DFT results

At the r2SCAN level, a (100)-oriented surface of Ga3ZnY4 (Imm2, orthorhombic) (thickness t = 9.9 Å) shows an electron work function of 3.23 eV.

According to r2SCAN, Y3Sc5N8 (C2/m) has a cell parameter a of 21.57 Å, a b-axis lattice constant of 3.290 Å and a unit-cell parameter c of 5.713 Å.

At the HSE06 level, AlAg2BaSe4 (I222, orthorhombic) (remark: doubtful: it includes the strain energy of another functional's geometry) shows an enthalpy of formation of -0.97 eV per atom.

At the TM level, cobalt replacing chromium in α-Cr2Ti (doped with 6.25% cobalt) shows a mean density of states in a window of roughly ±0.4 eV centred on EF of 0.741 states/eV per atom.

At the SevenNet-0 (machine-learned potential) level, a (110)-oriented surface of IrLaCa2 (Pnma, orthorhombic) (thickness t = 8.9 Å) shows a surface energy γ of 0.40 J/m2.

According to PBEsol, WZr2Si2 (P4/mbm, tetragonal) has an incompressibility of 184 GPa.

At the PBEsol level, O substituting for N (next to 4 Ti and 2 Zr) in ZrTi2MoN2 (P2/m) (1 in 8) shows a ΔE_sub of -1.49 eV.

At the r2SCAN level, a sheet of TiMoSeTe3 (C2/m) (2 layers) shows an electron work function of 5.39 eV.

At the HSE06+D3(BJ) level, a neutral missing tellurium atom (site 3 of 3) in In8Te3Se4S (P3m1, trigonal) (48-atom host supercell) shows a calculated largest eigenvalue gap in the neighborhood of the Fermi level of 0.875 eV and a calculated ε(lowest unoccupied) − ε(highest occupied) of 0.875 eV.

At the PBEsol level, MgPb2GeSe4 (Pmm2, orthorhombic) shows a volume per atom of 24.8 Å³ per atom.

At the AM05 level, a (11-20)-oriented surface of CoFeLa2O6 (R-3, rhombohedral) (thickness t = 5.4 Å) shows a largest atomic spin magnetic moment of 3.293 μB.

According to r2SCAN, a (11-20)-oriented surface of OsCrKO6 (P312, trigonal) (thickness t = 10.2 Å) (remark: not the ground state) has a surface energy γ of 0.07 J/m2.